First-principles data

When NbCo6Ge6 (space group P6/mmm) is calculated with MACE-MPA-0 (machine-learned potential), the shear modulus (Hill average) is 77.04 GPa, the Young's modulus (Hill average) is 201.8 GPa, the elastic constant C11 is 281.8 GPa, the elastic constant C12 is 129.7 GPa, the elastic constant C13 is 100.3 GPa and the elastic constant C33 is 368.7 GPa. We ran PBEsol on In5GaP6 (indium gallium phosphide) (space group P-4m2) and found that its calculated smallest direct gap is 0.649 eV. We ran MACE-MPA-0 (machine-learned potential) on antifluorite Rh2As and found that its bulk modulus is 205 GPa. We ran SevenNet-l3i5 (machine-learned potential) on intermetallic Co3Ga2Sn2 (space group Cm) and found that its shear modulus (Hill average) is 38.77 GPa, its Young's modulus (Hill average) is 105.3 GPa, its Poisson's ratio (Hill average) is 0.358, its longitudinal speed of sound in a polycrystal is 4.666 km/s, its transverse speed of sound in a polycrystal is 2.192 km/s and its elastic Debye temperature is 289.9 K.